With AM05, we obtain for a (100)-oriented surface of beta-NaFeO2-type MgSiN₂ (t_film = 13.2 Å) (remark: doubtful: it includes the strain energy of another functional's geometry) a γ_surf of 2.07 J/m².
With LDA, we obtain for a (10-10)-oriented surface of GaSn [P6₃/mmc] (t_film = 15.3 Å) (remark: doubtful: it includes the strain energy of another functional's geometry) a γ_surf of 0.58 J/m².
Calculations on a (11-20)-oriented surface of LiInTe₂ [P3m1] (t_film = 11.3 Å) with GGA-PBEsol yield a γ_surf of 0.24 J/m².
With SevenNet-0 (machine-learned potential), we obtain for the (100) surface of C49 TiSi2 [Cmcm] (5.3 Å film) a γ_surf of 1.66 J/m².
With MEAM (force field), we obtain for the (110) surface of L10 FeNi [P4/mmm] (7.0 Å film) a γ_surf of 2.09 J/m².
With GGA-PBE, we obtain for the (100) surface of Ag3PS4 [Pmn21] (3.8 Å film) (remark: doubtful: it includes the strain energy of another functional's geometry) a γ_surf of 0.33 J/m².
With MACE-MPA-0 (machine-learned potential), we obtain for a (11-20)-oriented surface of Li₂AuAlAs₂ [R3m] (t_film = 8.5 Å) a γ_surf of 0.27 J/m².
With GGA-PBE, we obtain for a (11-20)-oriented surface of CoNi₂Si₆ [P-3m1] (t_film = 7.6 Å) a γ_surf of 1.33 J/m².